Calculated properties

w-InN, Ni_{In} by hybrid DFT (HSE06) -> dNN(Ni–N) at q = +3 1.74 angstrom, distance of the Ni atom from the lattice site, charge +3 0.56 angstrom, dNN(Ni–N) at q = 0 1.97 angstrom, distance of the Ni atom from the lattice site, charge 0 0.01 angstrom
Al3N4Y (space group Cm), Ni_{i}, ordered phase of the alloy by DD-RSH-CAM -> dNN(Ni–N) at q = +2 2.07 angstrom, dNN(Ni–N) at q = +1 2.03 angstrom, dNN(Ni–N) at q = 0 1.90 angstrom
ordered In0.125Al0.875N (space group Cm), Ni_{Al}, ordered-alloy cell, site 2a, N coordination number 4, mean interatomic distance to these N atoms 1.91 Å by hybrid DFT (HSE06) -> dNN(Ni–N) at q = -2 2.00 angstrom, distance of the Ni atom from the lattice site, charge -2 0.36 angstrom
h-BN, Ni_{B} by hybrid DFT (HSE06) -> dNN(Ni–N) at q = +1 1.79 angstrom, distance of the Ni atom from the lattice site, charge +1 1.03 angstrom, dNN(Ni–N) at q = 0 1.80 angstrom, distance of the Ni atom from the lattice site, charge 0 1.04 angstrom, dNN(Ni–N) at q = -1 1.84 angstrom, distance of the Ni atom from the lattice site, charge -1 1.07 angstrom